Simulation summary

Task: estimate the r²SCAN+rVV10 result for BaO₂(001) [I4/mmm] covered by Ta₂O₅(110) [C2/c].
Answer: interfacial work of separation 0.937 J m⁻², shortest interatomic distance across the interface 2.06 Å and interface dipole 1.54 eV

Task: estimate the r²SCAN+rVV10 result for P63mc CdS(11-20) on P3221 SiO2(01-11).
Answer: shortest interatomic distance across the interface 2.08 Å

Task: estimate the r²SCAN+rVV10 result for TaGe₂(0001) [P6₂22] covered by ScAl₃(111) [Pm3̄m].
Answer: interfacial work of separation 2.97 J m⁻², shortest interatomic distance across the interface 2.68 Å and Φ(ScAl₃) − Φ(TaGe₂) -0.161 eV

Task: estimate the r²SCAN+rVV10 result for Cu₂WS₄(001) [I4̄2m] covered by Au(100) [Fm3̄m].
Answer: shortest interatomic distance across the interface 2.49 Å and interface dipole 0.349 eV

Task: estimate the r²SCAN+rVV10 result for InP(110) [F4̄3m] covered by CdGeAs₂(110) [I4̄2d].
Answer: interfacial work of separation 1.48 J m⁻², shortest interatomic distance across the interface 2.37 Å and interface dipole -0.0109 eV

Q: What does r²SCAN+rVV10 give for NdAlO₃(101̄4) [R3̄c] covered by ZrW₂(110) [Fd3̄m]?
A: The shortest interatomic distance across the interface is 1.95 Å and the interface dipole is 0.388 eV.

Q: What does r²SCAN+rVV10 give for Fm-3m TiC(100) on Cmcm BaZnOS(010) (remark: this method failed a lab check: work of separation)?
A: The interfacial work of separation is 0.520 J m⁻².

Q: What does r²SCAN+rVV10 with HSE06 band edges give for Ga₂Te₅(101) [I4/m] covered by CoSi₂(111) [Fm3̄m] (remark: this method failed a lab check: a barrier's change between two metals on one substrate)?
A: The n-type SBH is 0.505 eV and the p-type SBH is 0.990 eV.

Q: What does r²SCAN+rVV10 give for YRh₂(111) [Fd3̄m] covered by LaRh₂(111) [Fd3̄m]?
A: The interfacial work of separation is 3.99 J m⁻², the shortest interatomic distance across the interface is 2.67 Å and the Φ(LaRh₂) − Φ(YRh₂) is 0.624 eV.

Q: What does r²SCAN+rVV10 with HSE06 band edges give for AlP(100) [F4̄3m] covered by NiSb₂(010) [Pnnm], fit 2 (remark: this method failed a lab check: a barrier's change between two metals on one substrate)?
A: The n-type SBH is 0.816 eV and the p-type SBH is 1.45 eV.

Task: estimate the r²SCAN+rVV10 with HSE06 band edges result for MgAl₂O₄(110) [Fd3̄m] covered by RuAl(110) [Pm3̄m] (remark: this method failed a lab check: a barrier's change between two metals on one substrate).
Answer: n-type SBH 3.33 eV and p-type SBH 3.94 eV

Task: estimate the r²SCAN+rVV10 with HSE06 band edges result for I-42d ZnGeAs2(110) on Fm-3m KBr(110).
Answer: barrier height for holes going from ZnGeAs₂ to KBr 2.74 eV and barrier height for electrons going from KBr to ZnGeAs₂ -1.75 eV